Computed values

crystal	symmetry	case	method	remark	substitution energy [eV]
hexagonal LiCdBO3	-	Sb on the Cd site, on 1 of 6 sublattice sites	r2SCAN meta-GGA	doubtful	3.0
Zr2TiIn	P4/mmm, No. 123	Ta on the Zr site, on 1 of 16 sublattice sites	r2SCAN+SOC	-	0.6
Sc4Ge2O	I4/mmm	Bi substituting for Ge, 1 in 10	mBEEF	doubtful: it includes the strain energy of another functional's geometry	0.4
Hg4SSe3	Pmm2, No. 25	P on the Se site (site 1 of 2), on 1 of 12 sublattice sites	DFT-LDA	-	1.0
BaSiP2O8	C2/m, No. 12	Sb on the P site, on 1 of 8 sublattice sites	vdW-DF2	doubtful: it includes the strain energy of another functional's geometry	5.5
anatase TiO2	I41/amd	Rh substituting for Ti, 1 in 10	PET-OMat-S (machine-learned potential)	-	7.9
Co2Al5	P6_3/mmc, No. 194	As on the Co site (12-fold site), on 1 of 8 sublattice sites	HSE06 hybrid DFT	doubtful: it includes the strain energy of another functional's geometry	2.7
Hf5Ge3	P63/mcm	V substituting for Ge, 1 in 12	BEEF-vdW	doubtful: it includes the strain energy of another functional's geometry	2.3
Mg3HgTe4	P-43m, No. 215	P on the Te site, on 1 of 16 sublattice sites	r2SCAN+SOC	doubtful: it includes the strain energy of another functional's geometry	1.8
Cu3Au-type Pt3Sn	-	W on the Sn site, on 1 of 8 sublattice sites	DFT-LDA	doubtful: it includes the strain energy of another functional's geometry	1.1
CsGaSe2	C2/c, No. 15	Sn on the Ga site, on 1 of 8 sublattice sites	r2SCAN+SOC	doubtful: it includes the strain energy of another functional's geometry	1.7
Rh4Cu5	I4/mmm, No. 139	Al on the Cu site (next to 4 Cu and 8 Rh), on 1 of 15 sublattice sites	SevenNet-0 (machine-learned potential)	-	-2.6
HgAt2	P4_2/nmc, No. 137	Cu on the Hg site, on 1 of 8 sublattice sites	PET-MAD-S 1.6+D3(BJ) (machine-learned potential)	-	0.5
Hf2Sn	I4/mcm, No. 140	As on the Sn site, on 1 of 8 sublattice sites	DFT (PBEsol)	-	-1.3
Nb6PtAg	Pm-3, No. 200	Cu on the Pt site, on 1 of 4 sublattice sites	r2SCAN meta-GGA	-	2.2
SnGe3	Cm, No. 8	P on the Ge site (site 4 of 12), on 1 of 36 sublattice sites	DFT (PBEsol)	-	0.5